DFT results

[PBEsol on r2SCAN geometries] niobium carbide [#225], Mn diffusion via vacancies, Nb-site substitutional–vacancy pair, vacancy also on the Nb site: Mn magnetic moment at the saddle point = 1.55 Bohr magnetons
[r2SCAN on HSE06 geometries] bixbyite indium oxide [#206], vacancy-N pair (V_In–N_O), charge 0, spin 1, on the In site with 6 O at a mean 2.19 Å, about C1 symmetry, nucleus: O with 1 N at 1.24 Å, 1.24 Å from the atom with the most spin: ¹⁷O CQ = -7.42 MHz, net spin within the atom's Voronoi cell = 0.580 electrons
[PBEsol] tungsten, V_W-mediated Ni_W diffusion, path: the lowest for long-range travel (remark: this method missed its lab check): migration barrier at a hydrostatic volumetric strain of -1.5% = 1.587 eV, migration barrier at a hydrostatic volumetric strain of +1.5% = 1.588 eV, migration energy at -2% biaxial strain in the (110) plane for the most favorable orientation = 1.479 eV, migration energy at +2% biaxial strain in the (110) plane for the most favorable orientation = 1.476 eV, diffusion barrier for the most favourable orientation under uniaxial [100] loading, strain -1% = 1.575 eV, diffusion barrier for the most favourable orientation under uniaxial [100] loading, strain +1% = 1.574 eV
[r2SCAN on HSE06 geometries] monoclinic hafnium oxide, Ta-In pair (Ta_Hf–In_Hf), charge -1, spin 1/2, about C1 symmetry, nucleus: In with 7 O at 2.11 to 2.41 Å, part of the defect, 3.27 Å from the atom with the most spin: ¹¹⁵In nuclear quadrupole coupling constant = 76.4 MHz, net spin within the atom's Voronoi cell = 0.007 electrons
[r2SCAN on r2SCAN+rVV10 geometries] clean α-Al2O3(0001) slab, Cl atom (bonded to Sn, and to Al of the surface) of intact adsorbed SnCl4, 0.73 nm⁻² coverage (remark: partly dissociated, with a bond stretched by over 18%; at best metastable, as a reacted form is lower): ground-state partial charge on Cl from Bader analysis = -0.69 e, Bader charge on core-ionised Cl, counting the hole's positive charge = 0.01 e, adsorbate's uptake of Bader electrons in response to core ionisation (overstates the charge transfer) = 0.20
[PBE0-D3(BJ)/SMD//B3LYP-D4] the aqueous reaction HF + Si(OH)3(OSiF(OH)2) → SiF(OH)3 + SiF(OH)3, undissociated molecules at 1 mol/L in pure water, no explicit solvent (remark: checked against only a few measurements; the continuum hydrates HF too weakly): ΔG_rxn at 25 °C = -30.6 kJ mol⁻¹
[r²SCAN] non-crystalline Ga-Zn oxide of metal composition Ga:Zn = 1:2, O atom (bonded to 1 Ga and 2 Zn; 3.94 Å from the defect) at an O vacancy (charge +2; the missing O was bonded to 1 Ga and 2 Zn; nearest metals Zn at 2.4 Å, Ga at 2.4 Å, Zn at 3.0 Å, Zn at 3.2 Å and Zn at 3.5 Å) (remark: such values missed their lab check; a learned potential made the glass): ¹⁷O quadrupolar coupling constant C_Q = 4.08 MHz, EFG asymmetry parameter η = 0.69
[rev-vdW-DF2] outward diffusion of O at the Si/Ti-terminated Ti5Si3(0001) surface, the most weakly bound atom of an adsorbed layer of 4.2 O atoms/nm² (2 per cell), with the others left on the surface, from its most stable site 2.15 to 4.3 Å deep to that up to 2.15 Å deep (remark: not checked against measurements; run without spin, though it may be magnetic): overall ΔE‡ (no ZPE correction) = 3.01 eV, ZPE correction to Ea = -0.01 eV, preexponential factor A at 300 °C = 5.7e+12 s⁻¹
[optB88-vdW//rev-vdW-DF2] reaction MoO2(acac)2* + H* → MoO2(acac)* + Hacac* on Mo(111), Hacac: acetylacetone (enol), acac: acetylacetonate (remark: this method puts whole depositions too far uphill): reaction energy with each species adsorbed separately = -0.06 eV
[ωB97M-V/C-PCM//B3LYP-D4] Si–Si bond cleavage in the silicon cluster model SiH2F-SiH3 by OH⁻ in the presence of N(CH3)4⁺ in aqueous solution, microsolvated by 3 additional H2O, c(preassociated etchant) = 1 mol/L, associative path (remark: this method missed its lab check; the change with temperature is unreliable; rough, as its top isn't a saddle): log10 of the per-bond transition state theory rate in s⁻¹ at 80 °C with 1 M preformed etchant complex = 7.0
[LDA on rescaled PBEsol geometries] nickel [#225], (701) facet, stepped surface with (100) terraces, unreconstructed (remark: not checked against measurements): surface energy = 2.99 J m⁻² [measured: Ni (Fm-3m): mean surface energy = 2.28 J/m²]
[ωB97M-V without VV10//ωB97X-D3(BJ)] gaseous TiH(iPr)3, name: hydridotriisopropyltitanium: total dipole moment = 1.10 D
[HSE06 on r2SCAN geometries] non-crystalline In-Ga oxide of metal composition In:Ga = 1:5, O atom (bonded to 1 In and 3 Ga; 3.46 Å from the defect) at an O vacancy (charge 0; the missing O was bonded to 2 In and 2 Ga; nearest metals Ga at 1.0 Å, Ga at 2.2 Å, In at 2.2 Å, In at 2.8 Å and Ga at 3.2 Å) (remark: such values missed their lab check; a learned potential made the glass): ¹⁷O quadrupolar coupling constant C_Q = 3.91 MHz
[HSE06 on r2SCAN geometries] amorphous phase of In-Ga-Zn-O with 2:3:1 cation stoichiometry, O atom (bonded to 3 Ga; 2.25 Å from the defect) at interstitial H (charge -1; as H on metal; nearest metals Ga at 1.6 Å, Ga at 2.3 Å, Ga at 2.5 Å, Ga at 2.7 Å and Ga at 3.0 Å) (remark: such values missed their lab check; a learned potential made the glass; usually not the lowest form at this charge): ¹⁷O quadrupolar coupling constant C_Q = 5.62 MHz
[PBEsol] α-cristobalite SiO2(101) with 4.9 single silanols per nm², band of the bend of OH bonded to Si (mixed with the Si-O stretch of OH bonded to Si; motion of the slab's own bonds; the 2nd highest in wavenumber of 3 such; one mode per cell) at the reacting site before the step Ge-O-H* + Hf(NMe2)4 → Ge-O-Hf(NMe2)3* + HNMe2 (earlier: GeCl4 binds at O-H and loses Cl as HCl, then H2O replaces the grafted group's Cl with OH, releasing HCl (three times)), 1.6 nm² cell (remark: such values missed their lab check in r2SCAN+rVV10): ν̃_harm = 1020 cm^-1
[LAK on r2SCAN geometries] non-crystalline Ga-Zn oxide of metal composition Ga:Zn = 5:1, Ga atom (bonded to 5 O; 3.38 Å from the defect) at an O vacancy with one H 2.9 Å away (charge -1; as H on metal; the missing O was bonded to 3 Ga; the metals nearest to the vacant site are Ga at 1.6 Å, Ga at 1.6 Å, Ga at 2.1 Å, Ga at 3.4 Å and Ga at 3.4 Å) (remark: such values missed their lab check; a learned potential made the glass; metals trap two of the electrons): ⁷¹Ga quadrupolar coupling constant C_Q = 3.4 MHz
[r2SCAN-D4/SMD//B3LYP-D4] H2PO4⁻ attack on a Si(CH3)2(NH2)-NHSiH3 cluster representing SiCN with Si–N bond rupture in aqueous medium, with 3 extra explicit water molecules and 1 M etchant, via an associative route (remark: this method missed its lab check; ωB97M-V's Si-N barriers are far below those from measured etch rates): ΔG‡ at 25 °C (maximum rise in G from the reactants or any prior minimum) = 39.0 kJ mol⁻¹, log10 of the pseudo-first-order Eyring rate constant per bond in s⁻¹ at 25 °C and 1 mol/L etchant = 6.0
[r2SCAN+rVV10] initially bare Au(100), after adsorbing 3.0 Cl per nm², reaction Cl(g) → Cl(surface), 1.34 nm² cell (remark: this method missed its lab check): mean ΔE_rxn from zero up to this coverage = -2.91 eV
[HSE06] HfSiO4 [I41/amd], B on Si's site next to B on Si's site, charge -1, spin 1/2, about C1 symmetry, nucleus: B with 4 O at 1.50 to 1.51 Å, part of the defect, 3.53 Å from the atom with the most spin (remark: this charge is never the stable one; in a test radical the isotropic part was over 25% off the all-electron value): smallest-magnitude principal value of the ¹¹B hyperfine tensor = 0.35 MHz, ¹¹B principal hyperfine component A2 (intermediate in magnitude) = -1.11 MHz, largest-magnitude principal value of the ¹¹B hyperfine tensor = -1.40 MHz, core-polarization contribution to the ¹¹B isotropic hyperfine coupling constant = 0.07 MHz
[HSE06-D3(BJ) on r2SCAN+rVV10 geometries] bilayer of GaSe-type GaInS2 (S-In-Ga-S from the bottom) on ZrS2 in AbC AccA stacking, atomic planes listed from the bottom, A/B/C for anions, layers strained to share one in-plane unit cell (remark: not checked against measurements): potential step ΔV (upper minus lower vacuum) = 422.8 mV
[HSE06] zircon (ZrSiO4), La replacing Zr (La_Zr), charge +1, spin 1, about C1 symmetry, nucleus: O with 1 Si at 1.65 Å and 1 Zr at 2.11 Å, with the most spin (remark: the defect's images may have set the spin's place): isotropic ¹⁷O HFCC = -29.0 MHz, uniaxial hyperfine constant b of the oxygen-17 nucleus (A∥ = a + 2b) = -45.1 MHz, ¹⁷O CQ = -9.14 MHz, EFG asymmetry parameter η = 0.79, net spin within the atom's Voronoi cell = 0.553 electrons, PAW-sphere s spin population of the atom = 0.011 electrons
[r²SCAN] diffusion of the pair of substitutional Co and a vacancy on Al sites in bulk CsCl-type IrAl (remark: not checked against measurements; its electronic state is unsure): migration energy barrier = 2.78 eV
[LAK on r2SCAN geometries] amorphous In-Ga-Zn oxide (In:Ga:Zn = 1:4:1), O atom (neighbours Ga at 1.84 Å (which has 4 O), Ga at 1.85 Å (3 O), Zn at 1.97 Å (4 O); 3.04 Å from the defect) at an O vacancy with one H 4.3 Å away (charge 0; as H on metal; the missing O was bonded to 3 Ga; the metals nearest to the vacant site are Ga at 1.7 Å, Zn at 2.0 Å, In at 2.1 Å, Ga at 3.1 Å and Zn at 3.4 Å) (remark: not checked against measurements; a learned potential made the glass; this form is never the stable one in HSE06): Fermi contact coupling A_iso of ¹⁷O = -51.6 MHz, smallest-magnitude principal value of the ¹⁷O hyperfine tensor = -36.6 MHz, principal value of A(¹⁷O) with the second-largest magnitude = -36.8 MHz, largest-magnitude principal value of the ¹⁷O hyperfine tensor = -81.3 MHz
[PBEsol on rescaled r2SCAN geometries] ruthenium [#194], Cu-B pair (Cu on Ru's site and interstitial B), supercell, N_sites = 96 (remark: not checked against measurements; only an order of magnitude, with no vibrational entropy): log₁₀ Keq for the pairing reaction X + Y ⇌ XY at 100 °C (dilute limit, concentrations normalized per host atom) = 4.1, log₁₀ Keq for the pairing reaction X + Y ⇌ XY at 400 °C (dilute limit, concentrations normalized per host atom) = 2.7